| Crystal | Space group | Theory | Result |
|---|---|---|---|
| Ag₂CaLi₂P₂ | R3̄m | r2SCAN | lattice constant a 4.318 Å; lattice constant c 22.73 Å; density 4.501 g/cm³; mean distance to the nearest neighbour 2.606 Å; shortest distance between two atoms 2.511 Å |
| PtHf₂Se₄Te₂ | Cm | r2SCAN+rVV10 | volume 26 Å³/atom |